Calculated properties

Q: What does HISS give for interstitial N in HfZrO4 in Pc (net spin 0 μB at charge -1 and 1 μB at charge -2) (remark: one charge is never the lowest (negative U); such barriers missed their lab check, and real ones can be far lower)?
A: The classical capture barrier from the configuration-coordinate curves (electron capture at charge -1) is 0.35 eV.

Q: What does DD-r2SCAN give for a defect pair of substitutional Mg on the Si site and substitutional Al on the Si site in β-silicon nitride in P6₃/m, No. 176 (in its lowest form at each charge) (remark: the pair may not be bound; the supercell may bias an open shell's anisotropy; not checked against measurements)?
A: The slope of the formation energy with tensile biaxial strain in the (001) plane (charge -2, Fermi level at the valence band top) is -355 meV/%, the slope of the formation energy with tensile strain under uniaxial stress along [100] (charge -2, Fermi level at the valence band top, minimum over orientations) is -159 meV/% and the slope of the formation energy with tensile strain under uniaxial stress along [100] (charge -2, Fermi level at the valence band top, maximum over orientations) is -49 meV/%.

Q: What does RPBE give for MoP (molybdenum phosphide) in P6̄m2, No. 187 (WC-type structure, in shear on (0001) along [2-1-10], other stresses relaxed)?
A: The true shear stress (at 21% shear strain) is 23.9 GPa.

Task: estimate the rev-vdW-DF2 result for an ordered monolayer of the phosphonic acid C11H25O3P (R-PO(OH)2 → RPO3H* + H*, R = undecyl, H* on a surface anion) on pristine (110) surface of rutile SnO₂ (3.11 molecules per nm², 2 per cell) (remark: not checked against measurements; sensitive to the slab's thickness; a proton has passed between the heads, so the equation gives their average form).
Answer: reaction energy per molecule (from the uncoated surface and the gas, negative if favourable) -4.08 eV and reaction energy per area (from the uncoated surface and the gas, negative if favourable) -12.7 eV/nm²